Q: What does rev-vdW-DF2 give for NaMgSb (space group No. 129)?
A: The formation energy is -0.54 eV atom⁻¹.